r²SCAN fit to orders predicts that tetragonal TlCuFe2Se2S2 in I-4m2 (transition: Néel) has a T_N^MF (total-energy mapping) of 1559 K and a Weiss temperature θ from a fit to spin-configuration energies of -1820 K.